With DFT (r2SCAN), we obtain for MgAgZn in P-6m2 an abs. cross section per particle volume (small sphere in water, 400–700 nm) of 11 μm²/μm³ and an abs. cross section per particle volume (small sphere in water, 700–1350 nm) of 2.1 μm²/μm³.
With DFT (r2SCAN), we obtain for La4Pt in I4/m a La 5d orbital occupancy per atom of 2.2, a La 5d-band center vs. EF (occupied states) of -1.37 eV, a La 4f orbital occupancy per atom of 0.1, a La 4f-band center vs. EF (occupied states) of -1.34 eV, a Pt 5d orbital occupancy per atom of 8.9 and a Pt 5d-band center vs. EF (occupied states) of -3.50 eV.
With r2SCAN shifted to the HSE06 gap, we obtain for Rb5(HF2)F4·2H2O in Pccn a refractive index extrapolated to infinite wavelength of 1.43, a high-frequency dielectric constant ε∞ of 2.05, a refractive index at a wavelength of 589 nm of 1.44, a long-wavelength Δn of 0.014, a birefringence Δn at 589 nm of 0.014 and an Abbe number of 97.
With DFT (r2SCAN), we obtain for Ti3Pd2Zn3 in Immm a maximum local spin magnetic moment μ_spin within a sphere of 0.83 μ_B.
With DFT (r2SCAN), we obtain for Ta4GeB in P4/mcc a principal component of the electric field gradient at the tantalum site of 10.5 ×10²¹ V/m², a η of the EFG at Ta of 0.18, a Ta NQCC (absolute value) of 804 MHz, a highest-frequency Ta NQR line of 172 MHz, a principal component of the electric field gradient at the germanium site of 12.0 ×10²¹ V/m² and a η of the EFG at Ge of 0.00.
Calculations on IrPtZn4Si2 in P-6m2 with DFT (r2SCAN) yield a ΔHf of -0.42 eV atom⁻¹.
With DFT (r2SCAN), we obtain for La5Cu4Ag in P4/mmm a width of the energy range where the principal components of Re ε differ in sign of 0.00 eV and an average interband ε₂ between 800 and 2500 nm of 21.
With DFT (r2SCAN), we obtain for Ba8Sn2Ge in C2/m a bulk resistivity times mean free path along the axis where the product is largest of 182 ×10⁻¹⁶ Ω m² and a degree of transport spin polarisation of 64 %.
With DFT (r2SCAN), we obtain for LiIr3 in Imm2 a L* of 84, an a* value of 1, a b* of -2 and a C* value in CIELAB color space of 2.
Calculations on Cs3Cu2SnBr9 in P-3m1 with r2SCAN+rVV10 yield a bulk resistivity times mean free path along the axis where the product is largest of 88.6 ×10⁻¹⁶ Ω m² and a degree of transport spin polarisation of -12 %.
Calculations on TlF5 in Cm with r2SCAN+rVV10 yield a valence-band density-of-states effective mass of 17 m_0, an effective density of states in the valence band at 300 K of 1.8e+21 cm⁻³ and an energy offset between the first and second valence bands of 0.04 eV.
Calculations on Y2Pt2Bi in P4/mbm with DFT (r2SCAN) yield a density of states at the Fermi level of 0.43 per eV per atom.